First-principles data

crystal, symmetry, system, theory, remark, result, lab value
Sr3ZnMg3Si2, P-62m, -, MACE-MPA-0 (machine-learned potential), -, frequency of the lowest Γ-point optical mode (negative values denote imaginary frequencies) 91.68 1/cm, -
GaAl2N3, Imm2, -1% biaxial strain in the (001) plane, GGA-PBEsol, -, frequency of the lowest Γ-point optical mode (negative values denote imaginary frequencies) 207.2 1/cm; lattice thermal conductivity (κxx + κyy + κzz)/3 at room temperature 112.4 W/m·K; average lattice thermal conductivity of the isotopically pure crystal at room temperature 118.0 W/m·K, -
Ti6Nb2VZn3, Cmmm, -1.2% biaxial strain in the (001) plane, PET-OMat-S (machine-learned potential), -, frequency of the lowest Γ-point optical mode (negative values denote imaginary frequencies) 55.23 1/cm, -
Na3Sr3P2Sb, P-62m, -, vdW-DF2, -, frequency of the lowest Γ-point optical mode (negative values denote imaginary frequencies) 70.86 1/cm, -
fergusonite LaNbO4, C2/c, -1% biaxial strain in the (010) plane, r2SCAN meta-GGA, -, frequency of the lowest Γ-point optical mode (negative values denote imaginary frequencies) 86.39 1/cm; mean high-frequency relative permittivity 4.433; directionally averaged long-wavelength refractive index 2.105, "unstrained LaNbO4 (fergusonite, C2/c): refractive index = 2.187 (single crystal, greatest principal value)"
Sn4S5, I4/m, -, MACE-MPA-0 (machine-learned potential), -, frequency of the lowest Γ-point optical mode (negative values denote imaginary frequencies) 59.78 1/cm, -
Cr3Al, Pm-3n, on the lattice of Cr3Si, GGA-PBEsol, -, frequency of the lowest Γ-point optical mode (negative values denote imaginary frequencies) 194.4 1/cm, -
LuAlB2O6, R-3, -, PET-OMAD-S (machine-learned potential), -, frequency of the lowest Γ-point optical mode (negative values denote imaginary frequencies) 148.3 1/cm; lattice thermal conductivity (κxx + κyy + κzz)/3 at room temperature 8.879 W/m·K; lattice thermal conductivity perpendicular to the c axis at room temperature 8.924 W/m·K; c-axis lattice thermal conductivity at room temperature 8.790 W/m·K; average lattice thermal conductivity of the isotopically pure crystal at room temperature 8.940 W/m·K, -
NaLuO2, P63/mmc, at 4 GPa, N12, -, frequency of the lowest Γ-point optical mode (negative values denote imaginary frequencies) 35.42 1/cm; mean high-frequency relative permittivity 3.466; directionally averaged long-wavelength refractive index 1.862; birefringence Δn (ne − no) -0.231, -
Pt2CuAl, I4/mmm, -, GAM, -, frequency of the lowest Γ-point optical mode (negative values denote imaginary frequencies) 109.4 1/cm, -
AlBP2, R3m, +2% uniaxial strain along [0001], r2SCAN meta-GGA, -, frequency of the lowest Γ-point optical mode (negative values denote imaginary frequencies) 150.5 1/cm; lattice thermal conductivity (κxx + κyy + κzz)/3 at room temperature 60.88 W/m·K; lattice thermal conductivity perpendicular to the c axis at room temperature 60.18 W/m·K; c-axis lattice thermal conductivity at room temperature 62.27 W/m·K; average lattice thermal conductivity of the isotopically pure crystal at room temperature 61.85 W/m·K, -
PdSe2Br2Cl4, P-1, at 6 GPa, r2SCAN+D3(BJ), "doubtful: the cells may differ in a second way, such as a distortion that only some of them made, so their differences needn't come from the stated change", frequency of the lowest Γ-point optical mode (negative values denote imaginary frequencies) 59.43 1/cm, -
Ga2At3, I41/amd, +0.75% biaxial strain in the (110) plane, r2SCAN meta-GGA, -, frequency of the lowest Γ-point optical mode (negative values denote imaginary frequencies) -47.83 1/cm, -
TiMoGeC3, P3m1, on the lattice of TiMoSiC3, PET-OMat-S (machine-learned potential), -, frequency of the lowest Γ-point optical mode (negative values denote imaginary frequencies) 45.08 1/cm, -
VPd2, Immm, "-2.4% uniaxial strain along [001], other dimensions held", r2SCAN meta-GGA, -, frequency of the lowest Γ-point optical mode (negative values denote imaginary frequencies) 143.7 1/cm, -
ZnO, -, +0.5% uniaxial strain along [1-100], optB88-vdW, -, frequency of the lowest Γ-point optical mode (negative values denote imaginary frequencies) 92.78 1/cm, -